Calculations on Mn2SnSe4 (Pnma) with r²SCAN+rVV10 yield a total magnetic moment per atom of 0.0 μB/atom.
With r2SCAN, we obtain for Zr2TiAg (P4/mmm) a volume of 20 Å³/atom.